Simulation summary

HSE06 + SOC gives n-type carriers in Lu2Ta2O7 (Fd-3m, #227) a maximum PF/τ at room temperature with a Seebeck coefficient of at least 100 μV/K in magnitude of 8.2 ×10¹⁰ W/(m K² s).

r²SCAN + SOC gives n-type carriers in PbTi3O7 (P21/m, #11) a maximum S²σ/τ at room temperature of 12 ×10¹⁰ W/(m K² s), a maximum S²σ/τ at 600 K of 18 ×10¹⁰ W/(m K² s) and a maximum S²σ/τ at 900 K of 21 ×10¹⁰ W/(m K² s).

r²SCAN + SOC gives n-type carriers in AgSn2As3 (Cc, #9) (remark: The undoped crystal's own electrons and holes change the coefficient by 10 μV/K or more up to 10¹⁹ per cm³ at 300 K, up to 10²⁰ at 600 K and up to 10²⁰ at 900 K, and the second set's often at heavier doping and lower temperature too. Those values, of which some even have their sign reversed, hang on the overlap, and on giving electrons and holes the same relaxation time. r2SCAN can close a real gap. HSE06 gives these bands a gap of 0.04 eV) a maximum S²σ/τ at room temperature of 7.7 ×10¹⁰ W/(m K² s), a maximum S²σ/τ at 600 K of 26 ×10¹⁰ W/(m K² s) and a maximum S²σ/τ at 900 K of 48 ×10¹⁰ W/(m K² s).

HSE06 + SOC predicts that hole transport in SrMg2P2 (P-3m1, #164) has a maximum S²σ/τ at room temperature of 13 ×10¹⁰ W/(m K² s), a maximum S²σ/τ at 600 K of 37 ×10¹⁰ W/(m K² s) and a maximum S²σ/τ at 900 K of 64 ×10¹⁰ W/(m K² s).